Computed values

Q: What does MEAM (force field) give for PdCo3 [P63/mmc]?
A: The Voigt–Reuss–Hill shear modulus is 128.7 GPa, the Hill Young's modulus EH is 333.0 GPa, the elastic stiffness constant C11 is 512.9 GPa, the elastic stiffness constant C12 is 172.1 GPa, the elastic stiffness constant C13 is 158.9 GPa and the elastic stiffness constant C33 is 428.1 GPa.

Q: What does DFT-LDA give for CdHgSSe [P3m1]?
A: The Voigt–Reuss–Hill shear modulus is 11.62 GPa, the Hill Young's modulus EH is 32.84 GPa, the elastic stiffness constant C11 is 77.41 GPa, the elastic stiffness constant C12 is 57.09 GPa, the elastic stiffness constant C13 is 50.88 GPa and the elastic stiffness constant C33 is 95.46 GPa.

Task: estimate the MACE-MPA-0 (machine-learned potential) result for Sn2Rh [Fm-3m].
Answer: Voigt–Reuss–Hill shear modulus 25.74 GPa, Hill Young's modulus EH 70.20 GPa, elastic stiffness constant C11 121.1 GPa, elastic stiffness constant C12 68.19 GPa, elastic stiffness constant C44 25.29 GPa and Poisson's ratio νH in the Hill approximation 0.364

Task: estimate the PET-OMat-S (machine-learned potential) result for GaAlBAs3 [Pm].
Answer: Voigt–Reuss–Hill shear modulus 51.68 GPa, Hill Young's modulus EH 126.7 GPa, ω_max(Γ) of the simulation cell 592.9 1/cm, Poisson's ratio νH in the Hill approximation 0.226, theoretical Vickers hardness (Hv, empirical model) 7.803 GPa and isotropic aggregate VP 5.644 km/s

Task: estimate the PET-OMat-S (machine-learned potential) result for Ir4CuPd3 [C222].
Answer: Voigt–Reuss–Hill shear modulus 99.33 GPa, Hill Young's modulus EH 263.7 GPa, ω_max(Γ) of the simulation cell 236.6 1/cm, enthalpy of mixing ΔH_mix from the I41/amd end members IrCu and IrPd -11.06 meV per atom, Poisson's ratio νH in the Hill approximation 0.328 and isotropic aggregate VP 4.832 km/s

Q: What does r²SCAN give for ZrMgN2 [R-3m]?
A: The Voigt–Reuss–Hill shear modulus is 134.4 GPa, the Hill Young's modulus EH is 326.7 GPa, the elastic stiffness constant C11 is 449.3 GPa, the elastic stiffness constant C12 is 101.9 GPa, the elastic stiffness constant C13 is 67.46 GPa and the elastic stiffness constant C33 is 364.0 GPa.

Task: estimate the PET-MAD-S 1.6 (machine-learned potential) result for FrAsSe3 [P21].
Answer: Voigt–Reuss–Hill shear modulus 6.60 GPa, Hill Young's modulus EH 17.32 GPa, Poisson's ratio νH in the Hill approximation 0.312, isotropic aggregate VP 2.205 km/s, speed of sound (shear waves, polycrystal) 1.153 km/s and Debye temperature from elastic wave velocities 116.6 K

Task: estimate the MACE-MPA-0 (machine-learned potential) result for Al3Sc5N8 [R-3m].
Answer: Voigt–Reuss–Hill shear modulus 142.5 GPa, Hill Young's modulus EH 350.8 GPa, elastic stiffness constant C11 427.7 GPa, elastic stiffness constant C12 135.4 GPa, elastic stiffness constant C13 85.75 GPa and elastic stiffness constant C33 485.5 GPa

Task: estimate the MACE-MPA-0 (machine-learned potential) result for Ag4Au3 [Immm].
Answer: Voigt–Reuss–Hill shear modulus 26.50 GPa, Hill Young's modulus EH 73.02 GPa, Poisson's ratio νH in the Hill approximation 0.378, isotropic aggregate VP 3.163 km/s, speed of sound (shear waves, polycrystal) 1.401 km/s and Debye temperature from elastic wave velocities 179.8 K

Task: estimate the r²SCAN result for In2AgPTe2 [I-4m2].
Answer: Voigt–Reuss–Hill shear modulus 18.12 GPa, Hill Young's modulus EH 48.47 GPa, elastic stiffness constant C11 80.79 GPa, elastic stiffness constant C12 26.73 GPa, elastic stiffness constant C13 41.26 GPa and elastic stiffness constant C33 67.18 GPa

Q: What does PET-MAD-S 1.6 (machine-learned potential) give for RhLaAsF [P4/nmm]?
A: The Voigt–Reuss–Hill shear modulus is 42.59 GPa, the Hill Young's modulus EH is 112.1 GPa, the elastic stiffness constant C11 is 167.9 GPa, the elastic stiffness constant C12 is 60.15 GPa, the elastic stiffness constant C13 is 87.45 GPa and the elastic stiffness constant C33 is 114.5 GPa.

Q: What does PET-OMAD-S (machine-learned potential) give for Sn2Rh6Ti3Ge [Immm]?
A: The Voigt–Reuss–Hill shear modulus is 76.23 GPa, the Hill Young's modulus EH is 202.0 GPa, the ω_max(Γ) of the simulation cell is 254.5 1/cm, the enthalpy of mixing ΔH_mix from the I4/mmm end members TiRh2Sn and TiRh2Ge is -0.504 meV per atom, the Poisson's ratio νH in the Hill approximation is 0.325 and the isotropic aggregate VP is 5.413 km/s.

Task: estimate the SevenNet-0 (machine-learned potential) result for YGeBi [Cmcm].
Answer: Voigt–Reuss–Hill shear modulus 15.03 GPa, Hill Young's modulus EH 41.00 GPa, Poisson's ratio νH in the Hill approximation 0.364, isotropic aggregate VP 3.005 km/s, speed of sound (shear waves, polycrystal) 1.389 km/s and Debye temperature from elastic wave velocities 156.6 K

Task: estimate the MACE-MPA-0 (machine-learned potential) result for CaBa2O3 [Immm].
Answer: Voigt–Reuss–Hill shear modulus 40.76 GPa, Hill Young's modulus EH 102.8 GPa, Poisson's ratio νH in the Hill approximation 0.261, isotropic aggregate VP 4.913 km/s, speed of sound (shear waves, polycrystal) 2.792 km/s and Debye temperature from elastic wave velocities 345.1 K

Q: What does PET-OMat-S (machine-learned potential) give for Ga2Pt2ScSr [P-3m1]?
A: The Voigt–Reuss–Hill shear modulus is 24.90 GPa, the Hill Young's modulus EH is 67.24 GPa, the elastic stiffness constant C11 is 143.0 GPa, the elastic stiffness constant C12 is 91.17 GPa, the elastic stiffness constant C13 is 46.02 GPa and the elastic stiffness constant C33 is 78.71 GPa.

Task: estimate the SevenNet-0 (machine-learned potential) result for Fe6BGe2 [P-62m].
Answer: Voigt–Reuss–Hill shear modulus 54.43 GPa, Hill Young's modulus EH 147.2 GPa, elastic stiffness constant C11 206.4 GPa, elastic stiffness constant C12 130.1 GPa, elastic stiffness constant C13 139.9 GPa and elastic stiffness constant C33 285.6 GPa

Q: What does PET-MAD-S 1.6 (machine-learned potential) give for AgAuPdSc [I-4m2] (remark: doubtful: it relaxed to a cell whose proportions differ from the given one's by over 8%)?
A: The Voigt–Reuss–Hill shear modulus is 42.23 GPa, the Hill Young's modulus EH is 112.7 GPa, the elastic stiffness constant C11 is 148.0 GPa, the elastic stiffness constant C12 is 80.79 GPa, the elastic stiffness constant C13 is 103.0 GPa and the elastic stiffness constant C33 is 156.4 GPa.

Q: What does SevenNet-0 (machine-learned potential) give for Cd2MgS2Te [Cm]?
A: The Voigt–Reuss–Hill shear modulus is 12.62 GPa, the Hill Young's modulus EH is 34.55 GPa, the Poisson's ratio νH in the Hill approximation is 0.368, the isotropic aggregate VP is 3.741 km/s, the speed of sound (shear waves, polycrystal) is 1.707 km/s and the Debye temperature from elastic wave velocities is 188.3 K.

Q: What does r²SCAN give for chalcopyrite AlAgS2?
A: The Voigt–Reuss–Hill shear modulus is 20.54 GPa, the Hill Young's modulus EH is 56.18 GPa, the elastic stiffness constant C11 is 92.63 GPa, the elastic stiffness constant C12 is 61.51 GPa, the elastic stiffness constant C13 is 61.77 GPa and the elastic stiffness constant C33 is 83.72 GPa.

Q: What does PET-MAD-S 1.6 (machine-learned potential) give for In5Ag2Sr [Immm]?
A: The Voigt–Reuss–Hill shear modulus is 14.75 GPa, the Hill Young's modulus EH is 40.72 GPa, the Poisson's ratio νH in the Hill approximation is 0.380, the isotropic aggregate VP is 3.247 km/s, the speed of sound (shear waves, polycrystal) is 1.428 km/s and the Debye temperature from elastic wave velocities is 163.8 K.

Q: What does PET-OMat-S (machine-learned potential) give for CuIr2Sr2Si3 [Amm2]?
A: The Voigt–Reuss–Hill shear modulus is 60.37 GPa, the Hill Young's modulus EH is 150.6 GPa, the Poisson's ratio νH in the Hill approximation is 0.247, the isotropic aggregate VP is 4.851 km/s, the speed of sound (shear waves, polycrystal) is 2.812 km/s and the Debye temperature from elastic wave velocities is 346.8 K.

Q: What does r²SCAN give for ZrSe2 [Fd-3m]?
A: The Voigt–Reuss–Hill shear modulus is 25.48 GPa, the Hill Young's modulus EH is 62.77 GPa, the elastic stiffness constant C11 is 63.27 GPa, the elastic stiffness constant C12 is 26.87 GPa, the elastic stiffness constant C44 is 31.92 GPa and the Poisson's ratio νH in the Hill approximation is 0.232.

Task: estimate the SevenNet-0+D3(BJ) (machine-learned potential) result for AlGa2As2Sb [Imm2].
Answer: Voigt–Reuss–Hill shear modulus 21.07 GPa, Hill Young's modulus EH 56.44 GPa, Poisson's ratio νH in the Hill approximation 0.339, isotropic aggregate VP 4.197 km/s, speed of sound (shear waves, polycrystal) 2.070 km/s and Debye temperature from elastic wave velocities 237.7 K

Task: estimate the GGA-PBEsol result for AlIn2NAs2 [I-4m2].
Answer: Voigt–Reuss–Hill shear modulus 33.61 GPa, Hill Young's modulus EH 88.32 GPa, elastic stiffness constant C11 134.3 GPa, elastic stiffness constant C12 42.96 GPa, elastic stiffness constant C13 63.55 GPa and elastic stiffness constant C33 103.7 GPa